When the aqueous half-reaction [Ir(NH3)3(H2O)3]⁴⁺ + e⁻ ⇌ [Ir(NH3)3(H2O)3]³⁺ is calculated with PBE0-D3(BJ)/SMD//B3LYP-D4 with 12 explicit outer waters (remark: the method's mean absolute error on like measurements is 0.19 V; a species often fell apart among outer waters), the standard reduction potential vs SHE is 2.14 V. When the couple [WO2F3(H2O)]⁻(aq)/[WOF3(OH)2]²⁻(aq) is calculated with PBE0-D3(BJ)/SMD//B3LYP-D4 with 12 explicit outer waters (remark: the method's mean absolute error on like measurements is 0.19 V), the standard reduction potential vs SHE is -0.97 V. We ran PBE0-D3(BJ)/SMD//B3LYP-D4 with 12 explicit outer waters on the aqueous half-reaction [Ru(NH3)3(H2O)4]⁴⁺ + e⁻ ⇌ [Ru(NH3)3(H2O)3]³⁺ + H2O (remark: the method's mean absolute error on like measurements is 0.19 V) and found that its standard reduction potential vs SHE is 2.32 V. When the aqueous half-reaction [WO3F(OH)]²⁻ + H2O + e⁻ ⇌ [WO2F(OH)3]³⁻ is calculated with r2SCAN-D4/SMD//B3LYP-D4 with no outer waters and a literature proton hydration energy (remark: the same calculation in ωB97M-V/SMD missed its lab check; the method's mean absolute error on like measurements is 0.26 V), the standard reduction potential vs SHE is -2.68 V. When the 1−/2− redox pair of [VF5(OH)] in aqueous solution is calculated with ωB97M-V/C-PCM//B3LYP-D4 with no outer waters and a literature proton hydration energy (remark: the same calculation in ωB97M-V/SMD missed its lab check), the standard reduction potential vs SHE is 1.67 V. When the aqueous redox couple [VO2F(OH)]⁻/[VOF(OH)2(H2O)]⁻, written as [VO2F(OH)]⁻ + H2O + H⁺ + e⁻ ⇌ [VOF(OH)2(H2O)]⁻ is calculated with PBE0-D3(BJ)/SMD//B3LYP-D4 with 12 explicit outer waters (remark: the method's mean absolute error on like measurements is 0.19 V), the standard reduction potential vs SHE is 0.57 V. We ran PBE0-D3(BJ)/SMD//B3LYP-D4 with 12 explicit outer waters on the aqueous [Cu(H3SiO4)2(H2O)3]/[Cu(H3SiO4)2]⁻ couple with release of 3 H2O (ligand, in any protonation state: silicate) (remark: the method's mean absolute error on like measurements is 0.19 V) and found that its standard reduction potential vs SHE is 0.32 V. We ran PBE0-D3(BJ)/SMD//B3LYP-D4 with 12 explicit outer waters on the aqueous redox couple [Cu(C5H8NO2)(H2O)3]⁺/[Cu(C5H8NO2)(H2O)], written as [Cu(C5H8NO2)(H2O)3]⁺ + e⁻ ⇌ [Cu(C5H8NO2)(H2O)] + 2 H2O (ligand, in any protonation state: L-prolinate) (remark: the method's mean absolute error on like measurements is 0.19 V) and found that its standard reduction potential vs SHE is -0.12 V. We ran ωB97M-V/SMD//B3LYP-D4 with 12 explicit outer waters on the aqueous [Cu(C2H4NO2)2(H2O)2]/[Cu(C2H4NO2)2]⁻ couple with release of 2 H2O (ligand, in any protonation state: glycinate) (remark: the method's mean absolute error on like measurements is 0.19 V) and found that its standard reduction potential vs SHE is -0.34 V. When the [Cu(NH2OH)3(H2O)3]²⁺/[Cu(NH2OH)3]⁺ + 3 H2O couple in water (ligand, in any protonation state: hydroxylamine) is calculated with r2SCAN-D4/SMD//B3LYP-D4 with no outer waters and a literature proton hydration energy (remark: the same calculation in ωB97M-V/SMD missed its lab check; the method's mean absolute error on like measurements is 0.26 V), the standard reduction potential vs SHE is 0.16 V. We ran PBE0-D3(BJ)/SMD//B3LYP-D4 with no outer waters on the coupled transfer of 2 e⁻ and 2 H⁺ to the [GeCl3(OH)2]⁻ anion in water to form [GeCl3]⁻ plus 2 H2O (remark: the same calculation in ωB97M-V/SMD missed its lab check; the method's mean absolute error on like measurements is 0.38 V) and found that its standard reduction potential vs SHE is 0.15 V. We ran PBE0-D3(BJ)/SMD//B3LYP-D4 with 12 explicit outer waters on the reduction [Cu(C6H4O2)2]²⁻ + e⁻ = [Cu(C6H4O2)2]³⁻ in aqueous solution (ligand, in any protonation state: catecholate) (remark: the method's mean absolute error on like measurements is 0.19 V) and found that its standard reduction potential vs SHE is -0.82 V. We ran PBE0-D3(BJ)/SMD//B3LYP-D4 with 12 explicit outer waters on the 0/−1 couple of [Ce(C10H12N2O8)(H2O)2] in water (ligand, in any protonation state: ethylenediaminetetraacetate) (remark: the method's mean absolute error on like measurements is 0.19 V) and found that its standard reduction potential vs SHE is 1.01 V. When the aqueous half-reaction [TeOF2(OH)3]⁻ + 2 H⁺ + 2 e⁻ ⇌ [TeF2(OH)3]⁻ + H2O is calculated with DLPNO-CCSD(T)/CBS//B3LYP-D4 plus ωB97M-V/SMD solvation with no outer waters (remark: the same calculation in ωB97M-V/SMD missed its lab check; the method's mean absolute error on like measurements is 0.29 V), the standard reduction potential vs SHE is 0.98 V. When the [Cu(C6H15NO3)(H2O)]²⁺/[Cu(C6H15NO3)(H2O)]⁺ couple in aqueous solution (ligand, in any protonation state: triethanolamine) is calculated with ωB97M-V/C-PCM//B3LYP-D4 with no outer waters and a literature proton hydration energy (remark: the same calculation in ωB97M-V/SMD missed its lab check; a structure keeps a stray imaginary mode), the standard reduction potential vs SHE is 0.65 V. When the aqueous redox couple [WOF(OH)3]⁻/[WF(OH)4(H2O)]⁻, written as [WOF(OH)3]⁻ + H2O + H⁺ + e⁻ ⇌ [WF(OH)4(H2O)]⁻ is calculated with ωB97M-V/SMD//B3LYP-D4 with 12 explicit outer waters (remark: the method's mean absolute error on like measurements is 0.19 V), the standard reduction potential vs SHE is -0.84 V.